Simulation summary

Q: What does DFT-r2SCAN give for La2Ru2Si in C2/c?
A: The calculated bandgap is 0.0 eV.

Task: estimate the DFT-r2SCAN result for Zr3Pd4Bi2Sb2 in I-42m.
Answer: average Bader volume per Zr atom 15.5 Å^3, average Bader volume per Pd atom 23.0 Å^3, average Bader volume per Bi atom 29.7 Å^3 and average Bader volume per Sb atom 30.6 Å^3

Task: estimate the r2SCAN+rVV10 result for Li3Pm2YTe6 in C2/m.
Answer: enthalpy of formation -1.5 eV/atom

Task: estimate the r2SCAN+rVV10 result for AuIn2Te in R-3m.
Answer: interband part of Im ε(ω) at a photon energy of 0.5 eV 59, interband part of Im ε(ω) at a photon energy of 0.75 eV 49, interband part of Im ε(ω) at a photon energy of 1 eV 48, interband part of Im ε(ω) at a photon energy of 1.25 eV 37, interband part of Im ε(ω) at a photon energy of 1.5 eV 28 and interband part of Im ε(ω) at a photon energy of 2 eV 19

Task: estimate the r2SCAN shifted to the HSE06 gap result for NaCaYH6 in P-6.
Answer: static refractive index n(0) 1.97, ε∞ 3.88, n(589 nm) 2.04, birefringence Δn at long wavelengths 0.010, birefringence at 589 nm 0.003 and V-number 19

Task: estimate the r2SCAN+rVV10 result for Sc6SnTe5 in C2/m.
Answer: plasma frequency 3.73 eV, rms Fermi velocity ⟨v_F²⟩^(1/2) 4.73 ×10⁵ m/s, bulk resistivity × electron mean free path 17.7 ×10⁻¹⁶ Ω m², lowest plasma frequency ωp 3.46 eV, largest intraband plasma frequency 3.87 eV and ρλ along the most favorable axis 16.6 ×10⁻¹⁶ Ω m²

Task: estimate the r2SCAN shifted to the HSE06 gap result for CdGa2SeS3 in P1.
Answer: principal refractive index at 589 nm (axis inclined 47° to c) 2.48, n (λ = 589 nm, E at 42° to a) 2.49 and refractive index for 589 nm light polarised at an angle of 43° to the b-axis 2.51

Q: What does DFT-r2SCAN give for La3Pd7Ge4 in C2/m?
A: The interband part of Im ε(ω) at a photon energy of 0.5 eV is 73, the interband part of Im ε(ω) at a photon energy of 0.75 eV is 45, the interband part of Im ε(ω) at a photon energy of 1 eV is 30, the interband part of Im ε(ω) at a photon energy of 1.25 eV is 23, the interband part of Im ε(ω) at a photon energy of 1.5 eV is 21 and the interband part of Im ε(ω) at a photon energy of 2 eV is 18.

Q: What does r2SCAN+U give for Ba2VOF6 in Cc?
A: The site-projected magnetic moment of V is 0.74 μ_B and the site-projected magnetic moment of O is -0.10 μ_B.

Task: estimate the DFT-r2SCAN result for Ni6IrZn5 in Immm.
Answer: C_abs/V of a small sphere in water (400–700 nm) 19 μm²/μm³ and C_abs/V of a small sphere in water (700–1350 nm) 3.3 μm²/μm³

Task: estimate the DFT-r2SCAN result for TaVW2 in Fm-3m.
Answer: interband part of Im ε(ω) at a photon energy of 0.5 eV 41, interband part of Im ε(ω) at a photon energy of 0.75 eV 25, interband part of Im ε(ω) at a photon energy of 1 eV 19, interband part of Im ε(ω) at a photon energy of 1.25 eV 20, interband part of Im ε(ω) at a photon energy of 1.5 eV 24 and interband part of Im ε(ω) at a photon energy of 2 eV 23

Q: What does r2SCAN+rVV10 give for CsLiCeBr6 in P-31c?
A: The bromine 4p band centre (filled states only, valence band top at zero) is -0.94 eV.